NbRh4Al5 in P4/mmm; r2SCAN; formation energy -1.01 eV/atom
Sr3Zr2Se7 (strontium zirconium selenide) in I4/mmm; PBEsol; volume 28.3 Å³/atom